{"compound": "reaction Al(CH3CH(CH2)CH3)3* → Al(CH3CH(CH2)CH3)2* + CH3CH(CH2)CH3* on Al/Cu-terminated θ-CuAl2(101)", "method": "r2SCAN+rVV10//rev-vdW-DF2", "remark": "the same calculation in rev-vdW-DF2 missed its lab check; the top lies below the separated reactants or products", "activation barrier relative to the adsorbed reactant [eV]": -0.02, "transition-state energy referenced to the vapor-phase reactant [eV]": -1.17}